DFT results

| Formula | Space group | Case | Theory | Remark | E_f [eV] |
|---|---|---|---|---|---|
| Ba4C2CuNaO10 | No. 121 | neutral interstitial Ba, 36-atom cell, from the pure elements | r²SCAN+rVV10 | - | 2.5 |
| AgRh2Zn3 | No. 65 | neutral Ag monovacancy, 24-atom cell, from the pure elements | PBEsol | - | 0.5 |
| Al3Y2Zn | No. 69 | neutral Zn monovacancy, 36-atom cell, from the pure elements | HSE06 | doubtful: it includes the strain energy of another functional's geometry | 1.7 |
| SnGeSi2O8 | P2/m | neutral O vacancy (next to 2 Si), 48-atom cell, from the pure elements | r2SCAN | - | 4.4 |
| TaSn4S7Se3 | P3m1 | neutral Sn-on-Se antisite (site 2 of 3), 45-atom cell, from the pure elements | r²SCAN+D3(BJ) | - | 1.5 |
| NbTa2W3 | No. 65 | neutral Nb on the W site (next to 2 Nb and 6 Ta), 36-atom cell, from the pure elements | SCAN+rVV10 | doubtful: it includes the strain energy of another functional's geometry | 0.2 |
| ScTe (scandium monotelluride) | No. 129 | neutral Te on the Sc site, 32-atom cell, Sc-rich | r2SCAN | - | 3.9 |
| In3Ti5 | No. 193 | neutral Ti monovacancy (8-fold site), 32-atom cell, In-rich | r²SCAN+SOC | - | 1.5 |
| Mn6N | No. 12 | neutral N monovacancy, 28-atom cell, Mn-rich | r²SCAN+rVV10 | doubtful: it includes the strain energy of another functional's geometry | 2.5 |
| CuCrO4 (copper chromate) | No. 15 | neutral Cu monovacancy, 36-atom cell, from the pure elements | r2SCAN | doubtful: it includes the strain energy of another functional's geometry | 3.1 |
| KAgF4 (potassium tetrafluoroargentate(III)) | No. 140 | neutral K monovacancy, 24-atom cell, from the pure elements | HSE06 | doubtful: it includes the strain energy of another functional's geometry | 8.4 |
| Hf2Te6Ti | - | neutral Hf monovacancy in a sheet, 27-atom cell, from the pure elements | r²SCAN+SOC | doubtful: it includes the strain energy of another functional's geometry | 4.8 |
| LaMnAl3 | Pm-3m | neutral N interstitial, 40-atom cell, from the pure elements | N12 | - | -0.2 |
| In5GaS8 | I-4 | neutral In vacancy (6-fold site), 28-atom cell, from the pure elements | r²SCAN+SOC | doubtful: it includes the strain energy of another functional's geometry | -0.4 |
| AuSiY | No. 62 | neutral O interstitial, 24-atom cell, from the pure elements | HSE06 | doubtful: it includes the strain energy of another functional's geometry | -3.3 |
| CuHf3Zn8 | No. 8 | neutral Zn monovacancy (site 1 of 4), 36-atom cell, from the pure elements | HSE06 | doubtful: it includes the strain energy of another functional's geometry | 0.6 |
| Se2Sr | No. 15 | neutral Sr monovacancy, 24-atom cell, Se-rich | optB88-vdW | doubtful: it includes the strain energy of another functional's geometry | 1.8 |
| La3Te2S | P-3m1 | neutral S vacancy, 24-atom cell, from the pure elements | N12 | doubtful: it includes the strain energy of another functional's geometry | 4.5 |
| CoGa2Mn | No. 123 | neutral Ga monovacancy, 32-atom cell, from the pure elements | BEEF-vdW | doubtful: it includes the strain energy of another functional's geometry | 1.7 |
| Nb2WSe2Te4 | P3m1 | neutral Nb vacancy (site 1 of 2), 36-atom cell, from the pure elements | HSE06 | doubtful: it includes the strain energy of another functional's geometry | 2.6 |
| BaPdSbO6 | P312 | neutral Pd interstitial, 27-atom cell, from the pure elements | HSE06 | doubtful: it includes the strain energy of another functional's geometry | -4.5 |
| CuInS2 (copper indium sulfide) | No. 160 | neutral Cu on the In site, 28-atom cell, from the pure elements | LDA | doubtful: it includes the strain energy of another functional's geometry | 0.5 |
| Nb2VSi2 | P4/mbm | neutral Si vacancy, 30-atom cell, from the pure elements | AM05 | doubtful: it includes the strain energy of another functional's geometry | 3.0 |
| Ce3FeAlS7 | P63 | neutral S vacancy (site 1 of 3), 24-atom cell, from the pure elements | PET-OMat-S (machine-learned potential) | - | 3.5 |
| GeTa2 | No. 140 | neutral Ge monovacancy, 24-atom cell, Ta-rich | PBEsol | - | 1.3 |
| BCo2LaP | No. 107 | neutral P monovacancy, 25-atom cell, from the pure elements | HSE06 | doubtful: it includes the strain energy of another functional's geometry | 4.1 |
| AlAu2Zr3 | No. 141 | neutral Zr on the Al site, 48-atom cell, from the pure elements | AM05 | doubtful: it includes the strain energy of another functional's geometry | 1.4 |
| NbRuNiAl | I-4m2 | neutral Ru-on-Nb antisite, 32-atom cell, from the pure elements | r²SCAN+rVV10 | - | 0.9 |
| Hg4SSe3 | No. 25 | neutral Hg monovacancy (next to 1 S and 3 Se), 32-atom cell, from the pure elements | LDA | doubtful: it includes the strain energy of another functional's geometry | 3.0 |
| As2BiSeY4 | No. 10 | neutral As monovacancy (site 1 of 2), 32-atom cell, from the pure elements | LDA | doubtful: it includes the strain energy of another functional's geometry | 4.2 |
| La5O12Sn2 | No. 12 | neutral O monovacancy (site 3 of 4), 38-atom cell, from the pure elements | HSE06 | doubtful: it includes the strain energy of another functional's geometry | -1.9 |
| Ga9La3Mg2 | No. 12 | neutral Mg on the Ga site (3-fold site), 28-atom cell, from the pure elements | TM | doubtful: it includes the strain energy of another functional's geometry | 0.6 |